First-principles data

- gas-phase dissociative ionization e⁻ + Rh(EtCp)(C2H4) → Rh(C2H4) + EtCp⁺ + 2 e⁻: ωB97M-V//ωB97X-D3(BJ) (remark: not checked against measurements; a ground state's spin is unsure) thermochemical threshold energy at 0 K 11.08 eV